First-principles data

DFT (PBEsol) run on orthorhombic RbAuS(100) surface (space group No. 63), film thickness 9.9 Å finished: ionization energy = 4.1 eV
DFT (PBE) run on tetragonal KMgBi(100) surface (space group No. 129), film thickness 9.7 Å (remark: doubtful: it includes the strain energy of another functional's geometry) finished: surface formation energy = 0.4 J/m²
r2SCAN meta-GGA run on Na2AgBi3S6 (space group P-1), neutral Bi vacancy (site 1 of 2), 24-atom cell finished: maximum atom-resolved spin moment = 0.182 Bohr magnetons
PBE+D3(BJ) run on LiZnP, thin (110)-oriented layer, thickness ≈ 14 Å, Ag substituted for the outermost Li finished: ionization energy = 4.6 eV
DFT (PBE) run on rhombohedral NaBr (space group No. 166), neutral Na self-interstitial (Na_i), (111) biaxial strain ε = +1.5%, 32-atom cell, Br-rich limit finished: defect formation enthalpy ΔH_f = 5.2 eV
DFT (PBEsol) run on hexagonal PtVSi (space group No. 194) finished: a-axis length = 4.210 Å, c-axis lattice parameter = 5.305 Å, volumetric mass density = 11.18 g/cm³, mean distance to the closest neighbouring atom = 2.505 Å, minimum interatomic distance = 2.431 Å
DFT (PBE) run on tetragonal VNbO4 (space group No. 109) finished: average DOS within approximately ±0.4 eV of the Fermi level = 0.361 states/eV per atom, spin polarisation in the vicinity of the Fermi level = 87.02 %, maximum atom-resolved spin moment = 1.883 Bohr magnetons
DFT (PBE) run on Ga6Se5S, sheet (remark: doubtful) finished: E_vac − E_CBM = 3.8 eV
DFT (PBEsol) run on rhombohedral LiBiO3(11-20) surface (space group No. 167), film thickness 10.8 Å finished: E_vac − E_CBM = 7.1 eV
DFT (PBE) run on hexagonal RbMo3Te3(0001) surface (space group No. 176), film thickness 4.6 Å (remark: doubtful: it includes the strain energy of another functional's geometry) finished: surface formation energy = 0.7 J/m²
r2SCAN meta-GGA run on rhombohedral Cs4CdAsP(11-20) surface (space group No. 160), film thickness 9.3 Å finished: mean distance to the closest neighbouring atom = 3.066 Å, slab thickness between the outermost nuclei = 6.502 Å, minimum interatomic distance = 2.388 Å
DFT (PBEsol) run on tetragonal BaSrZrTiO6 (space group No. 82) finished: highest Γ-point phonon frequency of the simulation cell = 793.9 cm⁻¹